With harmonic transition-state theory on r²SCAN+rVV10//rev-vdW-DF2, we obtain for the reaction Rh(C2H4)2(Cp)* → Rh(C2H4)2* + (Cp)* on Rh(111) precovered with 1.9 (Cp) per nm² (1.57 nm² cell) (remark: the same calculation in rev-vdW-DF2 missed its lab check on clean surfaces' barriers; the energy of spin polarization is rev-vdW-DF2's; only an estimate, as no saddle converged; the slab's lower magnetic state isn't used; may be too fast, as any rise to the separated fragments isn't counted) a log₁₀ of the forward rate constant kf (s⁻¹) at 200 °C of 3.7, a log₁₀ of the forward rate constant kf (s⁻¹) at 300 °C of 5.3 and a log₁₀ of the forward rate constant kf (s⁻¹) at 400 °C of 6.4.
With harmonic transition-state theory on RPBE//rev-vdW-DF2, we obtain for the surface reaction IrCl3(ads) + Si(ads) → IrCl2(ads) + SiCl(ads) on Ir(111) bearing 7.8 preadsorbed Si per nm² (1.03 nm² cell) (remark: the surface itself rearranges; a pose with a barely broken bond is lower; an adsorbed state may be short-lived; it may split as it lands; only an estimate, as no saddle converged; may be too fast, as any rise to the separated fragments isn't counted) a log10 of the forward rate coefficient in s⁻¹ per surface site at 200 °C, for unit coverages of the reactants of 12.8, a log10 of the forward rate coefficient in s⁻¹ per surface site at 300 °C, for unit coverages of the reactants of 12.7 and a log10 of the forward rate coefficient in s⁻¹ per surface site at 400 °C, for unit coverages of the reactants of 12.7.
Calculations on the reaction Ru(cymene)(tmm)* → Ru(cymene)* + tmm* on Ru(0001) precovered with 7.5 O per nm² (1.59 nm² cell, cymene: p-cymene, tmm: trimethylenemethane) with harmonic transition-state theory on r²SCAN+rVV10//rev-vdW-DF2 (remark: the same calculation in rev-vdW-DF2 missed its lab check on clean surfaces' barriers; only an estimate, as no saddle converged; may be too fast, as any rise to the separated fragments isn't counted) yield a log₁₀ of the forward rate constant kf (s⁻¹) at 200 °C of 10.4, a log₁₀ of the forward rate constant kf (s⁻¹) at 300 °C of 10.8 and a log₁₀ of the forward rate constant kf (s⁻¹) at 400 °C of 11.1.